At the rev-vdW-DF2 level, RuO4(ads) → RuO3(ads) + O(ads) on the Ru(0001) surface (remark: it probably has a faster way to split; the saddle is mainly another motion than the bond's breaking; further bonds break past the saddle) shows a transition-state Ru–O bond length for the bond being broken of 2.11 angstrom, a magnitude of the imaginary vibrational wavenumber at the saddle point, slab kept rigid of 59 1/cm, a net Bader charge of the adsorbate at the transition state of -2.20 e and a zero-point energy contribution to the forward activation barrier of 0.00 eV.